According to strained cells' levels (r2SCAN, without spin-orbit coupling), Ag₂CdSnTe₄ (I4̄) (temperature: 900, bands: hse06, carriers: electrons, doping: 19) has a deformation potential constant E1 for electrons of 4.5 eV.
At the r2SCAN level, Sc4CoRu3 (I4/mmm) shows a maximum local magnetic moment of 1.32 μ_B, a net magnetization of 0.00 T, an abs((N_↑ − N_↓)/(N_↑ + N_↓)) at EF of 0.00 % and an E(lowest non-FM order) − E(FM) of -81 meV per magnetic atom.
According to r2SCAN+rVV10, with HSE06's ε∞, Gd3ScO6 (Cmc21) has an ε(0) of 16.
According to r2SCAN+U, F₁₆Mn₇ (C2/m) has a formation energy per atom of -2.9 eV per atom.
At the Meep, on r2SCAN with the gap of HSE06 level, Cs₄IrO₄ (C2/m) shows an extinction ratio of the wire grid at 365 nm of 0.3 dB and a transmittance of the wire-grid polariser at a wavelength of 365 nm of 96 %.
At the r2SCAN, with independent particles level, Hf₂Se₃ (Cc) shows a film extinction coefficient at 365 nm of 1.07 and a film n at 365 nm of 2.40.
According to r2SCAN, Ba₂MnTe₃ (Pnma) has an incompressibility of 31 GPa.
At the r2SCAN level, LaScGe2O7 (P21/c) shows a calculated Eg of 4.3 eV.